First-principles data

[r2SCAN + T-matrix and Boltzmann transport] 4H-carborundum (P6₃mc, No. 186), In substituting for Si (In_Si), 4H structure, h site of the Si sublattice, defect charge -1, 1 × 10^20 defects per cm³, scattering by free carriers omitted, mean over directions (remark: this method missed its lab check on dopants that give free carriers): lattice thermal conductivity κL at 300 K in the mass-only approximation for defect scattering = 172 W m⁻¹ K⁻¹
[ωB97M-V//PBE0-D3(BJ)] gaseous Pd(EtCp)2 (remark: a ground state's spin is unsure): energy of the singlet state above the triplet state = 1.1 kJ/mol
[r2SCAN+rVV10] initially bare Mo(110), after adsorbing 4.8 Cl per nm², 0.84 nm² cell (remark: from a provisional projection): initial-state average ICOHP of the back bonds to Mo left unbroken, for surface Mo that gains 1 added Cl neighbours = -2.27 eV, mean ICOHP per intact Mo–Mo back bond in the modified surface, surface Mo carrying 1 added Cl = -2.17 eV
[r2SCAN-D4//ωB97X-D3(BJ)] gas-phase silylation reaction RhCl(CO)₂ + Si₂Cl₆ → Rh(SiCl₃)(CO)₂ + SiCl₄ (remark: not checked against measurements): H(TS) − ΣH(isolated starting reactants) at 298 K for step 2 of 2 on the singlet path = -79.6 kJ/mol
[PBEsol (partly with r2SCAN force constants) + T-matrix and Boltzmann transport] zinc-blende InP (F-43m), Bi on In's site, neutral, 1e20 defects/cm³ (remark: the same calculation in r2SCAN missed its lab check; from a small supercell, whose images affect the defect strongly): ⟨τph-def⁻¹⟩ at 0.5 THz (IFC perturbation only) = 0.30 ns⁻¹, ⟨τph-def⁻¹⟩ at 1 THz (IFC perturbation only) = 9.5 ns⁻¹, ⟨τph-def⁻¹⟩ at 1.5 THz (IFC perturbation only) = 87 ns⁻¹, ⟨τph-def⁻¹⟩ at 2 THz (IFC perturbation only) = 32 ns⁻¹, ⟨τph-def⁻¹⟩ at 3 THz (IFC perturbation only) = 1.8 ns⁻¹
[r2SCAN+rVV10] non-crystalline SiO₂ carrying 4.1 OH per nm² of surface, Si atom (in C7H9O2Si; bonded to 2 O and C, and to O of the surface) of the adsorbed product of the step O-SiPh(OMe)2* + H2O → O-SiPh(OH)(OMe)* + MeOH (earlier: SiPh(OMe)3 binds at O-H and loses OMe as MeOH), coverage = 0.69/nm2 (remark: one small patch, and a learned potential made the glass; the surface is metastable, as it has a lower form; the product may have lower forms): smallest bond length d(Si–O) = 1.62 angstrom, longest Si–O bond = 1.65 angstrom, bonded Si–C distance = 1.83 angstrom, bond length between adsorbate Si and surface O = 1.65 angstrom, height h above the top non-H atom of the adsorbate-free slab = 0.7 angstrom
[RPBE + defect scattering theory] Ni₃Si (trinickel silicide) (Pm3̄m, No. 221), native Si interstitial (Siᵢ), one host Ni atom pushed out of its lattice position (remark: not checked against measurements; less reliable, as a host atom has left its site): residual resistivity per atomic percent in the dilute limit = 121 μΩ cm per at.%
[rev-vdW-DF2] β-Si₃N₄(0001) (NH₂: 6.0 nm⁻², NH: 6.0 nm⁻²), band of the Si-N stretch of NH2 bonded to Si (mixed with the motion of the slab's own bonds; 2 modes per cell) at the reacting site before the step N-H* + HfCp(NMe2)3 → N-Hf(C5H5)(NMe2)2* + HNMe2, A_cell = 1.5 nm² (remark: not checked against measurements): IR intensity per cell with the field normal to the surface = 41 km/mol
[LAK on r2SCAN geometries] amorphous indium zinc oxide with an atomic In:Zn ratio of 2:1, Zn atom (bonded to 4 O at 1.91 to 2.08 Å), non-defective cell, melt-quench realization 2 (remark: such values missed their lab check; a learned potential made the glass; the sign means little, as η is near 1): zinc-67 quadrupolar coupling C_Q = 16.0 MHz
[harmonic transition-state theory on r2SCAN+rVV10//rev-vdW-DF2] the reaction AlCl4* → AlCl3* + Cl* on Al/Rh-terminated RhAl(110) (remark: the same calculation in rev-vdW-DF2 missed its lab check on barriers): base-10 logarithm of the forward reaction rate constant in s⁻¹ at 200 °C = 6.7, base-10 logarithm of the forward reaction rate constant in s⁻¹ at 300 °C = 7.7, base-10 logarithm of the forward reaction rate constant in s⁻¹ at 400 °C = 8.4, log10 kb (s⁻¹ per site, unit coverages) at 300 °C = 3.7
[GGA-PBEsol] Si(100)-(2×1) with coadsorbed NH₂ and H (one pair per dimer, all NH₂ along one edge of the dimer row), band of the bend of SiH bonded to three Si (2 modes per cell) at the reacting site after the step N-H* + SiMe3(NMe2) → N-SiMe3* + HNMe2, A_cell = 1.2 nm² (remark: not checked against measurements; the product may have lower forms): IR intensity per cell with the field normal to the surface = 0.5 km/mol
[scalar-relativistic LDA] isolated system of one neutral phosphorus atom and one neutral zirconium atom, most stable electronic state found, E = 0 for the dissociated atoms (remark: not checked against measurements): potential energy of interaction with the atoms 0.5 Å apart = 1156.3 eV, potential energy of interaction with the atoms 0.6 Å apart = 652.3 eV, potential energy of interaction with the atoms 0.7 Å apart = 401.7 eV, potential energy of interaction with the atoms 0.8 Å apart = 261.3 eV, potential energy of interaction with the atoms 0.9 Å apart = 170.6 eV, potential energy of interaction with the atoms 1 Å apart = 110.0 eV